Calculated properties

When gaseous BF3(PMe3) (name: trifluoro(trimethylphosphine)boron) is calculated with ωB97M-V without VV10//ωB97X-D3(BJ) (remark: not checked against measurements), the mean static electronic polarisability is 11.7 Å^3.
We ran r2SCAN+rVV10 on MoCl5 adsorbed on a full inhibitor layer of butylphosphonic acid (bound by BuPO3H2 → PC4H10O3* + ½ H2; 5.7 per nm²) on bare (0001) face of ruthenium (in-plane cell area 1.57 nm²) (remark: the adsorbed precursor is ionized, so this holds only at about one per cell; the reference layer relaxed to a lower form) and found that its nearest-neighbour distance from the molecule's Cl to inhibitor H is 2.75 Å, its height of the precursor Mo atom above the topmost heavy atom of the undisturbed layer is 1.8 Å and its net charge of the adsorbed molecule by Bader charge analysis is -0.70 e.
We ran r2SCAN on Cl at an Al site of the [1̄11] Σ7 (321) symmetric tilt grain boundary in NiAl with the CsCl structure (1 solute atom per 0.92 nm²) (remark: not checked against measurements) and found that its solute-induced change in the work of separation per solute atom in the Rice-Wang model, solute staying where cleavage leaves it (negative = embrittling) is -2.78 eV, its ΔW_sep per unit area, no solute redistribution after cleavage is -0.48 J/m^2 and its solute segregation energy to the free surface of NiAl, substitutional bulk reference, no migration to another surface site after cleavage (negative favours segregation) is -4.46 eV.
When the reaction O-H* + Mo(MeCp)(CO)2(NO) → O-Mo(CO)2(NO)* + MeCpH (Mo(MeCp)(CO)2(NO) = dicarbonyl(methylcyclopentadienyl)(nitrosyl)molybdenum) at a full inhibitor layer of (dimethylamino)trimethylsilane (bound by SiMe3(NMe2) + H* → SiC3H9* + C2H7N; 2.7 per nm²), less one molecule per cell, on amorphous Al2O3 with 7.2 OH per nm² (1.11 nm² cell, gas at 10 Pa) is calculated with transition-state theory on HSE06-D3(BJ)//r2SCAN+rVV10 (remark: not checked against measurements; an unconfirmed saddle; one patch of a glass that a learned potential made; the slab has a lower form; with estimated vibrations), the log10 of the net turnover frequency in s⁻¹ at 150 °C, neglecting competing reactions is -10.7, the log10 of the net turnover frequency in s⁻¹ at 250 °C, neglecting competing reactions is -9.1 and the log10 of the net turnover frequency in s⁻¹ at 350 °C, neglecting competing reactions is -8.0.
When Al(CH2CHCH2)(N(CH3)2)2 adsorbed on Al/Co-terminated CoAl(110) is calculated with optB88-vdW//rev-vdW-DF2 (remark: the same calculation in rev-vdW-DF2 missed its lab check; the program warned about an electronic state), the adsorption energy (negative values indicate binding) is -3.34 eV and the reaction energy to form it from solid aluminum and gaseous CH₄, NH₃ and H₂ is 3.00 eV.
When the aqueous cleavage of the Si-C bond of SiF3-CH3 (a cluster model of a low-k organosilicate) by HF (no further explicit waters, etchant at 1 mol/L, direct path with no adduct) is calculated with LC-ωPBE-D3(BJ)/SMD//B3LYP-D4 (remark: this method missed its lab check), the activation free energy at 25 °C (largest rise from the reactants or any earlier minimum) is 165.3 kJ mol⁻¹ and the decadic logarithm of the Eyring–Polanyi rate per bond in s⁻¹ at 25 °C with etchant at 1 mol dm⁻³ is -16.2.
We ran r2SCAN+rVV10 on gaseous AlFBr2 and found that its E(dimer) − 2E(monomer), per dimer is -2.03 eV.
We ran r2SCAN+rVV10 on W-substituted orthorhombic Pca2_1 Hf₀.₅Zr₀.₅O₂ (W on 12.5% of cation sites) compensated by vacancies on 6.25% of cation sites (mechanically free, single SQS configuration Zr₁₄Hf₁₂W₄O₆₄, uniform polarization flip, spacer layers turn polar and polar layers turn into spacers) (remark: the polar phase is strongly distorted) and found that its V/N_cation at the transition state is 33.86 Å^3 and its theoretical E_gap (at the transition state) is 2.95 eV.